Calculated properties

## ordered Ba0.5Sr0.5ZrO3 in Amm2, +3.6% biaxial strain parallel to (001)
PBEsol results
remark: doubtful
directional harmonic mean hole mass ⟨1/mh*⟩⁻¹: 1.300 m0
E_strain: 32.01 meV atom⁻¹

## InGaS3 in R32
MACE-MPA-0 (machine-learned potential) results
volume: 20.7 Å^3/atom

## Zr2PtNiSi2 in P21/m
PBE results
remark: doubtful: it includes the strain energy of another functional's geometry
formation energy: -1.04 eV atom⁻¹

## ordered Mg0.25Zn0.75O in P3m1
PBE results
D_calc: 4.782 g/cc
nearest-neighbor distance averaged over all atoms: 1.999 Å
length of lattice vector a: 3.293 Å
c lattice constant: 10.52 Å
mean bond length between the Mg site and its 4 nearest neighbours: 1.989 Å

## ordered ZnS0.75Se0.25 in P3m1, pressurized to 3 GPa
PBEsol results
length of lattice vector a: 3.787 Å
c lattice constant: 12.42 Å
D_calc: 4.700 g/cc
nearest-neighbor distance averaged over all atoms: 2.306 Å
shortest bond length from S to its first coordination sphere: 2.287 Å
distance from sulfur to the furthest atom in its first coordination sphere: 2.309 Å

## HfO2 in Pca2_1
PBEsol results
ΔE (vs. P21/c phase): 21.44 meV atom⁻¹

## Mo2Cr2CN3 in P-6m2, P-6m2 order with 20% unlike pairs
r2SCAN results
near-Fermi-level density of states (DOS, window half-width ≈ 0.4 eV): 0.482 states/eV per atom

## Gd2SeP in R-3m
r2SCAN results
remark: doubtful: it includes the strain energy of another functional's geometry
formation energy: -1.99 eV atom⁻¹